First-principles data

According to HSE06+D3(BJ), a neutral tin-on-platinum antisite (next to 6 Se) in SnPt2S2Se4 in Cm (pure-element reservoirs, 36-atom supercell) (remark: doubtful: it includes the strain energy of another functional's geometry) has an E_f of -0.17 eV.

According to LDA, a neutral native silicon interstitial in Mg4SnSiO8 in C2/m (pure-element reservoirs, 28-atom supercell) (remark: doubtful: it includes the strain energy of another functional's geometry) has an E_f of 3.66 eV.